DFT results

1. the gas-phase reaction ScCl2(SMe) → ScCl2 + SMe: PBE0-D3(BJ) Sc-S bond length to the leaving ligand in the reactant 2.347 Å, total WMBO to the leaving ligand 1.06, relaxed force constant of the dissociating bond 195 N/m, sum of Bader atomic charges over the leaving ligand in the reactant -0.56 e, ΔE_elec for dissociation into unrelaxed fragments 363 kJ mol⁻¹